amorphous In-Ga-Zn-O (In:Ga:Zn = 3:1:1), Ga atom (with a share of the trapped electrons; neighbours O at 1.88, 1.89 and 2.01 Å; nearest metal In at 2.80 Å; 1.45 Å from the defect) at an O vacancy (charge 0; the missing O was bonded to 2 In, 1 Ga and 1 Zn; nearest metals Ga at 1.4 Å, In at 2.0 Å, In at 2.2 Å, Zn at 2.6 Å and Ga at 3.2 Å) by LAK on r2SCAN geometries (remark: such values missed their lab check; a learned potential made the glass; it may ionize in a larger cell) → C_Q (e²qQ/h) of ⁷¹Ga 23.0 MHz, EFG asymmetry parameter η 0.86
amorphous In-Ga-Zn oxide (In:Ga:Zn = 4:1:1), Ga atom (bonded to 5 O; 3.86 Å from the defect) at interstitial H (charge -1; as a hydroxyl; nearest metals In at 2.6 Å, In at 2.6 Å, In at 2.7 Å, Ga at 3.1 Å and In at 3.1 Å) by LAK on r2SCAN geometries (remark: such values missed their lab check; a learned potential made the glass; metals trap two of the electrons, and in HSE06 such forms are almost never as stable as charge +1; includes a lasting rearrangement of the glass) → C_Q (e²qQ/h) of ⁷¹Ga 16.8 MHz
amorphous Ga-Zn oxide (Ga:Zn = 1:1), Ga atom (bonded to 4 O; 3.82 Å from the defect) at an O vacancy holding one H (charge -1; as H on metal; the missing O was bonded to 1 Ga and 2 Zn; nearest metals Zn at 1.5 Å, Zn at 2.1 Å, Ga at 2.7 Å, Ga at 2.9 Å and Ga at 3.4 Å) by HSE06 on r2SCAN geometries (remark: such values missed their lab check; a learned potential made the glass; metals trap two of the electrons) → C_Q (e²qQ/h) of ⁷¹Ga 15.0 MHz
amorphous indium-gallium oxide (1:2 In:Ga), Ga atom (bonded to 4 O; to 5 O without the defect; 2.29 Å from the defect) at an O vacancy (charge 0; the missing O was bonded to 1 In and 3 Ga; nearest metals Ga at 1.6 Å, Ga at 1.7 Å, Ga at 2.3 Å, In at 2.7 Å and Ga at 3.2 Å) by HSE06 on r2SCAN geometries (remark: such values missed their lab check; a learned potential made the glass) → C_Q (e²qQ/h) of ⁷¹Ga 32.3 MHz
amorphous In-Ga-Zn-O (In:Ga:Zn = 1:2:1), Ga atom (bonded to 4 O; 2.55 Å from the defect) at interstitial H (charge -1; as H on metal; nearest metals Zn at 1.7 Å, Ga at 1.9 Å, Zn at 2.4 Å, Ga at 2.5 Å and In at 3.4 Å) by LAK on r2SCAN geometries (remark: such values missed their lab check; a learned potential made the glass; usually not the lowest form at this charge) → C_Q (e²qQ/h) of ⁷¹Ga 17.3 MHz
amorphous indium-gallium oxide (3:1 In:Ga), Ga atom (with a share of the trapped electrons; neighbours O at 1.89, 1.91, 2.05 and 2.10 Å; nearest metal In at 3.05 Å; 1.62 Å from the defect) at an O vacancy (charge 0; the missing O was bonded to 3 In and 1 Ga; nearest metals Ga at 1.6 Å, In at 2.0 Å, In at 2.3 Å, In at 2.7 Å and Ga at 3.4 Å) by LAK on r2SCAN geometries (remark: such values missed their lab check; a learned potential made the glass; it may ionize in a larger cell) → C_Q (e²qQ/h) of ⁷¹Ga -14.8 MHz, EFG asymmetry parameter η 0.31
amorphous gallium-zinc oxide (2:1 Ga:Zn), Ga atom (with a share of the trapped electrons; neighbours O at 1.86, 1.88 and 1.90 Å; nearest metal Ga at 2.43 Å; 4.04 Å from the defect) at interstitial H (charge -1; as a hydroxyl; nearest metals Ga at 2.5 Å, Ga at 2.5 Å, Ga at 2.6 Å, Ga at 3.0 Å and Ga at 3.1 Å) by r2SCAN (remark: such values missed their lab check; a learned potential made the glass; metals trap two of the electrons; includes a lasting rearrangement of the glass) → C_Q (e²qQ/h) of ⁷¹Ga 15.5 MHz, EFG asymmetry parameter η 0.37
amorphous gallium-zinc oxide (5:1 Ga:Zn), Ga atom (bonded to 5 O at 1.89 to 2.09 Å), defect-free, quenched sample 8 by r2SCAN (remark: such values missed their lab check; a learned potential made the glass) → C_Q (e²qQ/h) of ⁷¹Ga -7.2 MHz, EFG asymmetry parameter η 0.64
amorphous Ga2O3 (a-Ga2O3), Ga atom (bonded to 4 O; 3.38 Å from the defect) at an O vacancy (charge 0; the missing O was bonded to 3 Ga; nearest metals Ga at 1.5 Å, Ga at 1.6 Å, Ga at 2.1 Å, Ga at 3.2 Å and Ga at 3.4 Å) by LAK on r2SCAN geometries (remark: such values missed their lab check; a learned potential made the glass) → C_Q (e²qQ/h) of ⁷¹Ga 19.8 MHz
amorphous indium-gallium oxide (1:5 In:Ga), Ga atom (bonded to 4 O; 3.75 Å from the defect) at an O vacancy (charge 0; the missing O was bonded to 3 Ga; nearest metals Ga at 1.5 Å, Ga at 2.0 Å, Ga at 2.1 Å, In at 3.5 Å and Ga at 3.7 Å) by LAK on r2SCAN geometries (remark: such values missed their lab check; a learned potential made the glass) → C_Q (e²qQ/h) of ⁷¹Ga 25.1 MHz
amorphous In-Ga-Zn-O (In:Ga:Zn = 2:1:1), Ga atom (bonded to 4 O; 2.97 Å from the defect) at an O vacancy holding one H (charge +1; as H on metal; the missing O was bonded to 3 In and 1 Zn; nearest metals In at 2.0 Å, Zn at 2.0 Å, In at 2.3 Å, In at 2.4 Å and Ga at 3.2 Å) by r2SCAN (remark: such values missed their lab check; a learned potential made the glass; the sign means little, as η is near 1) → C_Q (e²qQ/h) of ⁷¹Ga -14.8 MHz, EFG asymmetry parameter η 0.95
amorphous In-Ga-Zn oxide (In:Ga:Zn = 1:3:2), Ga atom (bonded to 4 O; 3.13 Å from the defect) at interstitial H (charge -1; as H on metal; nearest metals Ga at 1.8 Å, Zn at 1.8 Å, Zn at 2.8 Å, In at 2.9 Å and Ga at 3.1 Å) by r2SCAN (remark: such values missed their lab check; a learned potential made the glass; usually not the lowest form at this charge) → C_Q (e²qQ/h) of ⁷¹Ga -17.5 MHz, EFG asymmetry parameter η 0.35